{"compound": "RhIr2InB", "space_group": "P4/mmm", "method": "r²SCAN", "bulk modulus [GPa]": 242}
{"compound": "KPr(SeO4)2", "space_group": "P21/c", "method": "r²SCAN", "bulk modulus [GPa]": 41}
{"compound": "CaLaPt2Ga2", "space_group": "P-3m1", "method": "r²SCAN", "bulk modulus [GPa]": 74}
{"compound": "Ti15NbO32", "space_group": "P-4m2", "method": "r²SCAN+U", "bulk modulus [GPa]": 195}